1. HfO2 (110) surface (polar orthorhombic phase, space group Pca2_1, No. 29), polar axis c, with water at a chemical potential of -1.0 eV from a free molecule's energy at 0 K, lowest termination found: r2SCAN+rVV10 (remark: not checked against measurements) water coverage 8.2 H2O per nm²